First-principles data

1. PdPtNiTe6 in P312: HSE06 (remark: doubtful: it includes the strain energy of another functional's geometry) formation energy -0.4 eV per atom
2. tetragonal MgPb$_{2}$HgSe$_{4}$ in No. 121: PET-OMat-S (machine-learned potential) formation energy -0.5 eV per atom
3. CsRbSnBr6 in F-43m: optB88-vdW (remark: doubtful: it includes the strain energy of another functional's geometry) formation energy -1.6 eV per atom
4. tetragonal BaCa$_{2}$Mg in No. 99: r²SCAN formation energy 0.0 eV per atom
5. monoclinic MgAg$_{3}$ZnGa in No. 11: rMS-RPBEl (remark: doubtful: it includes the strain energy of another functional's geometry) formation energy -0.1 eV per atom
6. hexagonal MoPt$_{5}$ in No. 189: PET-OMat-S (machine-learned potential) formation energy -0.2 eV per atom
7. monoclinic Cu$_{4}$PbGeS$_{4}$Se$_{2}$ in No. 8: r2SCAN+rVV10 formation energy -0.4 eV per atom
8. Li2CaAg2As2 in R-3m: SCAN+rVV10 (remark: doubtful: it includes the strain energy of another functional's geometry) formation energy -0.7 eV per atom
9. tetragonal TiTa$_{2}$Ru$_{4}$Al in No. 123: r²SCAN formation energy -0.7 eV per atom
10. Ti2Nb3N5 in I4/mmm: PBEsol formation energy -1.5 eV per atom
11. tetragonal Pt$_{2}$AuCu$_{5}$ in No. 139: PBEsol formation energy -0.1 eV per atom
12. orthorhombic YHfNi$_{2}$Al$_{4}$ in No. 38: r2SCAN+rVV10 formation energy -0.6 eV per atom
13. ZrMn6AlSn5 in P-6m2: r²SCAN formation energy -0.2 eV per atom
14. TiTaAl in P63/mmc: r2SCAN+rVV10 formation energy -0.3 eV per atom
15. tetragonal Ba$_{4}$Mg$_{5}$La in No. 123: SevenNet-0 (machine-learned potential) formation energy -0.1 eV per atom
16. tetragonal SrRuSn$_{3}$ in No. 107: HSE06 (remark: doubtful: it includes the strain energy of another functional's geometry) formation energy -0.4 eV per atom
17. SrCu3Si2 in P63/mmc: PET-MAD-S 1.6 (machine-learned potential) formation energy -0.2 eV per atom
18. orthorhombic Hf$_{3}$In$_{5}$ in No. 65: optB88-vdW (remark: doubtful: it includes the strain energy of another functional's geometry) formation energy -0.1 eV per atom
19. orthorhombic Ca$_{4}$PdN$_{2}$ in No. 63: PET-OMAD-S (machine-learned potential) formation energy -0.8 eV per atom
20. orthorhombic Nb$_{8}$B$_{4}$Sn$_{2}$SeS in No. 44: r²SCAN formation energy -0.7 eV per atom
21. hexagonal Mg$_{3}$Y$_{3}$PtSi$_{2}$ in No. 189: PBEsol formation energy -0.8 eV per atom
22. SnSi7C8 in Fmm2: PET-OMat-S (machine-learned potential) formation energy -0.1 eV per atom
23. Sc2SbSe in P-6m2: r2SCAN+SOC (remark: doubtful: it includes the strain energy of another functional's geometry) formation energy -1.5 eV per atom
24. trigonal CsKCd$_{2}$P$_{2}$ in No. 164: PBEsol+D3(BJ) (remark: doubtful: it includes the strain energy of another functional's geometry) formation energy -0.3 eV per atom
25. Ca5Ir3S9O3 in P-62m: vdW-DF-cx (remark: doubtful: it includes the strain energy of another functional's geometry) formation energy -1.3 eV per atom
26. orthorhombic AgCuIn$_{2}$Bi$_{2}$ in No. 22: PBEsol formation energy 0.1 eV per atom
27. NbTi2Sn2S10 in C2/m: HSE06+D3(BJ) (remark: doubtful: it includes the strain energy of another functional's geometry) formation energy -1.1 eV per atom
28. monoclinic Ti$_{8}$ZnSb$_{2}$ in No. 12: r²SCAN formation energy -0.3 eV per atom
29. orthorhombic BaCa$_{3}$Se$_{4}$ in No. 74: HSE06 formation energy -2.2 eV per atom
30. monoclinic Ta$_{3}$W$_{2}$Mo in No. 10: r²SCAN formation energy -0.1 eV per atom
31. rhombohedral IrPt$_{2}$AgO$_{6}$ in No. 146: HSE06 formation energy -0.3 eV per atom
32. cubic TaMo$_{3}$C$_{4}$ in No. 221: PBEsol formation energy -0.1 eV per atom